Computed values

4H-SiC, Be at the C position (Be_{C}), C site with quasi-cubic stacking, spin magnetic moments of 2 μB in the +2 charge state and 3 μB in the +1 charge state, with the +2 state in a metastable atomic configuration by HISS (remark: it has rearranged away from the named sites; one charge is never the lowest (negative U); one vibration describes it poorly; the carrier moves to other atoms on the way, and a lower barrier may exist; such barriers missed their lab check, and real ones can be far lower) -> Marcus barrier height for electron trapping at the defect with charge +2 0.40 eV